First-principles data

crystal, symmetry, functional, result
NaBa2NpO6, C2/m, r2SCAN shifted to the HSE06 gap, refractive index along the b axis at 589 nm 2.03; refractive index n at 51° from [100] (λ = 589 nm) 2.04; refractive index at 16° from [001] at a wavelength of 589 nm 2.05
NiCoRhO4, "P4122, #91", r2SCAN+U, plasma frequency ω_p 0.83 eV; rms electron group velocity at E_F 0.86 ×10⁵ m/s; electrical resistivity times electron MFP 64.2 ×10⁻¹⁶ Ω m²; lowest plasma frequency ω_p 0.76 eV; max. plasma freq. 0.96 eV; ρλ along the most favorable axis 49.5 ×10⁻¹⁶ Ω m²
La2Co3IrSi4, "P-4m2, #115", DFT (r2SCAN), D(E_F) with spin-orbit interaction 0.44 per eV per atom; binding energy per atom relative to free atoms (SOC included) 5.43 eV/atom
CsOsH2Br8, "P-1, #2", r2SCAN+rVV10, electron effective mass m_e* along the a direction 1.5 m₀; electron mass 18° off the ab-plane normal 20 m₀; electron effective mass at 29° from the normal to the ac plane 34 m₀
TlPdAuCl6, Cm, r2SCAN+rVV10, shortest Pd–Cl distance 2.27 Å; shortest Au–Cl distance 2.28 Å; shortest Tl–Cl distance 3.08 Å
Ba2AmMoO6, C2/m, r2SCAN+U, modulus of the molybdenum nuclear quadrupole coupling e²Qq/h 2.57 MHz; highest-frequency Mo NQR line 0.755 MHz
KCaBeF5, C2/c, DFT (r2SCAN), formation energy relative to the convex hull 64 meV atom⁻¹; E_coh 5.04 eV/atom; density 2.51 g/cm^3
Cr2CoIr8, "C2/m, #12", DFT (r2SCAN), average volume of chromium atoms by Bader partitioning 9.0 Å3; average volume of cobalt atoms by Bader partitioning 9.5 Å3; average volume of iridium atoms by Bader partitioning 15.4 Å3
LaMg2Ni9, "R-3m, #166", DFT (r2SCAN), free-carrier plasma energy without interband screening 3.10 eV; lowest of the three principal unscreened plasma energies 2.75 eV; ħω of the lowest plasmon 11.54 eV; plasmonic figure of merit −ε′/ε″ at 633 nm 0.34; solar-weighted absorptance of an optically thick sample 35 %; luminous transmittance T_lum for a 10 nm thin film 21 %
Sc2BiS, R-3m, DFT (r2SCAN), interband part of Im ε(ω) at a photon energy of 0.5 eV 12; interband part of Im ε(ω) at a photon energy of 0.75 eV 18; interband part of Im ε(ω) at a photon energy of 1 eV 13; interband part of Im ε(ω) at a photon energy of 1.25 eV 10; interband part of Im ε(ω) at a photon energy of 1.5 eV 13; interband part of Im ε(ω) at a photon energy of 2 eV 16
CsTi(C2O4)2·5H2O, "P21/m, #11", r2SCAN+U+rVV10, effective hole mass parallel to b 26 m₀
LiReCl6, "C2/m, #12", r2SCAN+rVV10, electric field gradient V_zz at Li -0.06 ×10²¹ V/m²; EFG asymmetry parameter η at the Li site 0.81; modulus of the lithium nuclear quadrupole coupling e²Qq/h 0.058 MHz; highest-frequency Li NQR line 0.032 MHz; electric field gradient V_zz at Re -22.1 ×10²¹ V/m²; EFG asymmetry parameter η at the Re site 0.42
HfNbCu2Sn4, "P4mm, #99", DFT (r2SCAN), average volume of hafnium atoms by Bader partitioning 15.8 Å3; average volume of niobium atoms by Bader partitioning 17.4 Å3; average volume of copper atoms by Bader partitioning 14.4 Å3; average volume of tin atoms by Bader partitioning 22.9 Å3
LaZnInTe3, "Cmcm, #63", hybrid DFT (HSE06), calculated direct band gap 1.53 eV; calculated fundamental gap including spin–orbit effects 1.37 eV; calculated direct band gap with SOC 1.46 eV
La5Ru2Ga, "I4/mcm, #140", DFT (r2SCAN), calculated energy gap 0.00 eV
Mg2Rh5AuB2, "P4/mbm, #127", DFT (r2SCAN), width of the energy range where the principal components of Re ε differ in sign 0.00 eV; average interband ε₂ between 800 and 2500 nm 28
Li4ZnCl6, "Cc, #9", DFT (r2SCAN), ⟨q_Bader⟩(Li) 0.91 e; ⟨q_Bader⟩(Zn) 1.16 e; ⟨q_Bader⟩(Cl) -0.80 e
C20H14CuO10, "P-1, #2", r2SCAN+rVV10 shifted to the HSE06 gap, static refractive index n(0) 1.81; electronic part of the relative permittivity (ε_el) 3.29; RI at 589 nm 1.86; Δn (long-wavelength limit) 0.519; Δn at 589 nm 0.589; constringence 22
SrZrPt, P4/nmm, DFT (r2SCAN), electronic density of states at the Fermi level N(E_F) 0.78 per eV per atom
NpGe3, "Pm-3m, #221", DFT (r2SCAN), ⟨q_Bader⟩(Np) 1.28 e; ⟨q_Bader⟩(Ge) -0.43 e
Sm2Pd2Cd, "P4/mbm, #127", DFT (r2SCAN), shear modulus of elasticity 29.7 GPa; Young's modulus 79.6 GPa; ν 0.34; density 9.12 g/cm^3; modulus of hydrostatic compression 84.0 GPa; universal anisotropy index A^U 0.32
Li2Tl2NpS4, "C2/m, #12", r2SCAN shifted to the HSE06 gap, static refractive index n(0) 2.47; electronic part of the relative permittivity (ε_el) 6.08; RI at 589 nm 2.65; Δn (long-wavelength limit) 0.120; Δn at 589 nm 0.163; absorption threshold for vertical transitions at α = 1 μm⁻¹ 2.54 eV
NpRhIr2B2, "Cmmm, #65", DFT (r2SCAN), L* 78; CIELAB red-green coordinate a* 1; yellowness (b*) 4; chroma C* 4
Ca3Mg3InGa2, "P-62m, #189", DFT (r2SCAN), electric field gradient V_zz at Ca -1.13 ×10²¹ V/m²; EFG asymmetry parameter η at the Ca site 0.99; modulus of the calcium nuclear quadrupole coupling e²Qq/h 1.12 MHz; highest-frequency Ca NQR line 0.214 MHz; electric field gradient V_zz at Mg 0.65 ×10²¹ V/m²; EFG asymmetry parameter η at the Mg site 0.25